{"compound": "BaCeGd11Cu3O24", "space_group": "P1", "method": "HSE", "remark": "the magnetic order is undecided", "magnetic moment [μB per atom]": 0.17}
{"compound": "neodymium dititanate", "space_group": "Fd-3m", "method": "r2SCAN+U", "remark": "4f moments left out", "magnetic moment [μB per atom]": 0.00}
{"compound": "LiCa3YMg3SeS7", "space_group": "Pm", "method": "r²SCAN", "magnetic moment [μB per atom]": 0.00}
{"compound": "Ti7Nb2Si2C8", "space_group": "P-3m1", "method": "r²SCAN", "magnetic moment [μB per atom]": 0.00}
{"compound": "Y2OsIr3", "space_group": "R-3m", "method": "r²SCAN", "magnetic moment [μB per atom]": 0.00}
{"compound": "CaMg4Se4S", "space_group": "I4/m", "method": "r2SCAN+rVV10", "magnetic moment [μB per atom]": 0.00}
{"compound": "ordered GaSb0.25P0.75", "space_group": "P63mc", "method": "r2SCAN+rVV10", "magnetic moment [μB per atom]": 0.00}
{"compound": "Al5Cr2V5O18", "space_group": "P-3", "method": "HSE", "magnetic moment [μB per atom]": 0.00}
{"compound": "ThNi3", "space_group": "R-3m", "method": "r2SCAN+rVV10", "magnetic moment [μB per atom]": 0.00}
{"compound": "CaSc2ThHfN5", "space_group": "Cm", "method": "r²SCAN", "magnetic moment [μB per atom]": 0.00}
{"compound": "NbIr3", "space_group": "P63/mmc", "method": "r²SCAN", "magnetic moment [μB per atom]": 0.00}
{"compound": "Mg15O14", "space_group": "P4/mmm", "method": "r²SCAN", "magnetic moment [μB per atom]": 0.00}